Calculated properties

pre-reaction complex of the gas-phase ligand exchange HfH3I + BH3 → HfH4 + BH2I, spin multiplicity 1 | PW6B95-D3(BJ)//ωB97X-D3(BJ) (remark: not checked against measurements) | enthalpy at 298 K with respect to the infinitely separated reactants -253.7 kJ/mol
pre-reaction complex of the gas-phase protolysis Ni(OH)Cl + H2O → Ni(OH)2 + HCl, triplet spin state | r2SCAN-D4//ωB97X-D3(BJ) (remark: not checked against measurements) | enthalpy at 298 K with respect to the infinitely separated reactants -74.9 kJ/mol
product complex of the gas-phase reaction Ru(cyclo[CHCHCHCHN])(EtCp) + Si(CH3)(OSiH3)3 → Ru(cyclo[CHCHCHCHN])(CH3) + Si(OSiH3)3(cyclo[C(CH2CH3)CHCHCHCH]), singlet; second reactant: a molecular model of a methyl; surface modeled: a low-k organosilicate | r2SCAN-D4//ωB97X-D3(BJ) (remark: not checked against measurements) | enthalpy at 298 K with respect to the infinitely separated reactants 142.6 kJ/mol
pre-reaction complex of the gas-phase silylation RhCl3 + SiH2Cl2 → Rh(SiHCl2)Cl2 + HCl, spin multiplicity 1 | PBE0-D3(BJ)//ωB97X-D3(BJ) (remark: not checked against measurements; a ground state's spin is unsure) | enthalpy at 298 K with respect to the infinitely separated reactants -72.8 kJ/mol
pre-reactive complex of the gas-phase protonolysis reaction CoCl2 + (CH3)3CNH2 -> Co((CH3)3CNH)Cl + HCl, quartet PES | r2SCAN-D4//ωB97X-D3(BJ) (remark: not checked against measurements) | enthalpy at 298 K with respect to the infinitely separated reactants -135.7 kJ/mol
product complex of the gas-phase ligand exchange Mo((CH3)3CN)2(N(CH3)2)2 + Al(CH3)3 → Mo((CH3)3CN)2(N(CH3)2)(CH3) + Al(N(CH3)2)(CH3)2, spin multiplicity 1 | ωB97M-V//ωB97X-D3(BJ) (remark: not checked against measurements) | enthalpy at 298 K with respect to the infinitely separated reactants -181.7 kJ/mol
pre-reaction complex of the gas-phase ligand exchange BBr2CH3 + Al(CH3)3 → BBr(CH3)2 + Al(CH3)2Br, spin multiplicity 1 | r2SCAN-D4//ωB97X-D3(BJ) (remark: not checked against measurements) | enthalpy at 298 K with respect to the infinitely separated reactants -35.0 kJ/mol
intermediate complex in the ligand exchange Co(CH2CHCH2)(CO)3 + AlI3 → CoI(CO)3 + Al(CH2CHCH2)I2 in the gas phase, on the singlet surface, new bonds made with the old ones still present | ωB97M-V//ωB97X-D3(BJ) (ωB97X-V for some structures) (remark: not checked against measurements) | enthalpy at 298 K with respect to the infinitely separated reactants -54.4 kJ/mol
reactant complex of the gas-phase reaction Si(CH3)2(N(CH3)2)2 + Si(NH2)(OSiH3)3 → Si(CH3)2(NH2)(N(CH3)2) + Si(OSiH3)3(N(CH3)2), singlet; second reactant: a molecular model of an amino group on oxide; surface modeled: silicon oxynitride | r2SCAN-D4//ωB97X-D3(BJ) (remark: not checked against measurements) | enthalpy at 298 K with respect to the infinitely separated reactants -30.9 kJ/mol
product complex of the gas-phase reaction MoOCl4 + Si(OH)3(Si(OH)3) → MoO(Si(OH)3)Cl3 + SiCl(OH)3, singlet; second reactant: a molecular model of an oxygen vacancy, which is an Si-Si bond; surface modeled: silica | PW6B95-D3(BJ)//ωB97X-D3(BJ) (remark: not checked against measurements) | enthalpy at 298 K with respect to the infinitely separated reactants -159.1 kJ/mol
intermediate complex in the ligand exchange WO2Cl2 + BBr3 → WO2BrCl + BBr2Cl in the gas phase, singlet, whose only reacting bonds are the old W-Cl and the new W-Br, off the path | PW6B95-D3(BJ)//ωB97X-D3(BJ) (remark: not checked against measurements) | enthalpy at 298 K with respect to the infinitely separated reactants -108.1 kJ/mol
intermediate complex in the ligand exchange YCl3 + Al(C2H5)3 → Y(C2H5)Cl2 + Al(C2H5)2Cl in the gas phase, on the singlet surface, new bonds made with the old ones still present | PW6B95-D3(BJ)//ωB97X-D3(BJ) (remark: not checked against measurements) | enthalpy at 298 K with respect to the infinitely separated reactants -157.9 kJ/mol
product complex of the gas-phase ligand exchange Ru(acac)2(CO)2 + BH3 → RuH(acac)(CO)2 + BH2OC(CH3)(CHC(CH3)(O)), singlet; acac: acetylacetonate | r2SCAN-D4//ωB97X-D3(BJ) (ωB97X-V for some structures) (remark: not checked against measurements) | enthalpy at 298 K with respect to the infinitely separated reactants -184.8 kJ/mol
complex formed between Ga(C2H5)3 and CF3 prior to the gas-phase abstraction yielding Ga(CH3CH)(C2H5)2 and CHF3, spin-1/2 state | PBE0-D3(BJ)//ωB97X-D3(BJ) (remark: not checked against measurements) | enthalpy at 298 K with respect to the infinitely separated reactants -65.6 kJ/mol
reactant complex for gas-phase oxidative addition of CH3CH2I to IrCl(CO)2 to give Ir(C2H5)ClI(CO)2, spin multiplicity 1 | r2SCAN-D4//ωB97X-D3(BJ) (remark: not checked against measurements) | enthalpy at 298 K with respect to the infinitely separated reactants -91.7 kJ/mol
post-reaction complex for the gas-phase ligand metathesis SnH2(CH3)2 + AlH3 → SnH3(CH3) + AlH2(CH3), spin multiplicity 1 | ωB97M-V//ωB97X-D3(BJ) (remark: not checked against measurements) | enthalpy at 298 K with respect to the infinitely separated reactants -51.3 kJ/mol
product complex of the gas-phase ligand exchange Hf(N(CH3)2)3Cp + AlH3 → HfH(N(CH3)2)2Cp + AlH2(N(CH3)2), spin multiplicity 1 | PW6B95-D3(BJ)//ωB97X-D3(BJ) (remark: not checked against measurements) | enthalpy at 298 K with respect to the infinitely separated reactants -172.9 kJ/mol
post-reaction complex of the gas-phase ligand exchange Pt(acac)2 + BCl3 → Pt(acac)Cl + BCl2OC(CH3)(CHC(CH3)(O)), singlet; acac: acetylacetonate | r2SCAN-D4//ωB97X-D3(BJ) (remark: not checked against measurements) | enthalpy at 298 K with respect to the infinitely separated reactants -127.0 kJ/mol
post-reaction complex for the gas-phase ligand metathesis GaH2(C2H5) + BH3 → GaH3 + BH2CH2CH3, spin multiplicity 1 | ωB97M-V//ωB97X-D3(BJ) (remark: not checked against measurements) | enthalpy at 298 K with respect to the infinitely separated reactants -142.4 kJ/mol
intermediate complex in the gas-phase protolytic reaction between PtF5I and HI forming PtF4I2 and HF, triplet, whose only reacting bonds are the old Pt-F and the new H-F | PBE0-D3(BJ)//ωB97X-D3(BJ) (remark: not checked against measurements; strong spin-orbit coupling is left out) | enthalpy at 298 K with respect to the infinitely separated reactants -179.2 kJ/mol
reactant complex (RC) for HfF4 + HN(CH3)2 → Hf(N(CH3)2)F3 + HF (protolysis, gas phase), spin multiplicity 1 | PW6B95-D3(BJ)//ωB97X-D3(BJ) (remark: not checked against measurements) | enthalpy at 298 K with respect to the infinitely separated reactants -112.6 kJ/mol
the reactant complex of the gas-phase ligand exchange Ru(acac)2(CO)2 + Al(CH3)2Cl → Ru(acac)Cl(CO)2 + Al(acac)(CH3)2, singlet; acac: acetylacetonate | PBE0-D3(BJ)//ωB97X-D3(BJ) (remark: not checked against measurements) | enthalpy at 298 K with respect to the infinitely separated reactants -90.7 kJ/mol
reactant complex (RC) for Al(CH3)2Cl + CH3C(O)OH → Al(CH3C(O)O)(CH3)2 + HCl (protolysis, gas phase), spin multiplicity 1 | PBE0-D3(BJ)//ωB97X-D3(BJ) (remark: not checked against measurements) | enthalpy at 298 K with respect to the infinitely separated reactants -124.3 kJ/mol
the product complex of the gas-phase ligand exchange Ti(CH3)2Cl2 + Al(CH3)3 → Ti(CH3)3Cl + Al(CH3)2Cl, singlet | ωB97M-V//ωB97X-D3(BJ) (remark: not checked against measurements) | enthalpy at 298 K with respect to the infinitely separated reactants -60.2 kJ/mol
pre-reaction complex of the gas-phase ligand exchange GaH2(CH3) + BH3 → GaH3 + BH2CH3, spin multiplicity 1 | ωB97M-V//ωB97X-D3(BJ) (remark: not checked against measurements) | enthalpy at 298 K with respect to the infinitely separated reactants -141.9 kJ/mol
the reactant complex of the gas-phase ligand exchange TiH2Br2 + AlH3 → TiH3Br + AlH2Br, singlet | ωB97M-V//ωB97X-D3(BJ) (remark: not checked against measurements) | enthalpy at 298 K with respect to the infinitely separated reactants -149.2 kJ/mol
reactant complex (RC) for MoF5 + HN(CH3)2 → Mo(N(CH3)2)F4 + HF (protolysis, gas phase), spin-1/2 state | ωB97M-V//ωB97X-D3(BJ) (remark: not checked against measurements) | enthalpy at 298 K with respect to the infinitely separated reactants -155.3 kJ/mol
the reactant complex of the gas-phase oxidative addition Rh(Me-amd)(CO)2 + Cl2 → Rh(Me-amd)Cl2(CO)2, singlet; Me-amd: N,N'-dimethylacetamidinate | r2SCAN-D4//ωB97X-D3(BJ) (remark: not checked against measurements) | enthalpy at 298 K with respect to the infinitely separated reactants -58.9 kJ/mol
reactant complex for gas-phase oxidative addition of SiH2Cl2 to CoCl2 to give CoH(SiHCl2)Cl2, quartet PES | r2SCAN-D4//ωB97X-D3(BJ) (remark: not checked against measurements) | enthalpy at 298 K with respect to the infinitely separated reactants -36.7 kJ/mol
the product complex of the gas-phase protolysis Cu(P(CH3)3)Cp + CH3OH → Cu(P(CH3)3)(CH3O) + CpH, singlet | ωB97M-V//ωB97X-D3(BJ) (remark: not checked against measurements) | enthalpy at 298 K with respect to the infinitely separated reactants 46.4 kJ/mol
reactant complex of the gas-phase ligand exchange TiCpCl3 + Al(CH3)3 → Ti(CH3)Cl3 + Al(CH3)2Cp, spin multiplicity 1 | PBE0-D3(BJ)//ωB97X-D3(BJ) (remark: not checked against measurements) | enthalpy at 298 K with respect to the infinitely separated reactants -39.3 kJ/mol
product complex of the gas-phase ligand exchange Cu(P(CH3)3)(acac) + SiH2Cl2 → Cu(P(CH3)3)Cl + SiH2ClOC(CH3)(CHC(CH3)(O)), singlet; acac: acetylacetonate | ωB97M-V//ωB97X-D3(BJ) (remark: not checked against measurements) | enthalpy at 298 K with respect to the infinitely separated reactants -94.5 kJ/mol